{"formula": "W3Pd2GeSi3", "sg": "Fmm2", "xc": "TPSS", "remark": "doubtful: it includes the strain energy of another functional's geometry", "E_mix (ref. WGeSi and WPdSi, both I4mm) [meV/atom]": 154.4}